Simulation summary

At the HSE06 level, the point defect Al_Si^{×} (4-fold site) in Y2Ni4AlSi3 in P-4m2 (pure-element reservoirs, 30-atom supercell) (remark: doubtful: it includes the strain energy of another functional's geometry) shows an energy of formation of 0.6 eV.
At the r2SCAN level, a (110) slab of Ca5PdAg4 in P4/mmm (film 10.2 angstroms in thickness) shows a mean distance to the closest neighbouring atom of 2.998 Å, an extent of the slab's atomic coordinates along the surface normal of 8.169 Å and a separation of the closest pair of atoms of 2.861 Å.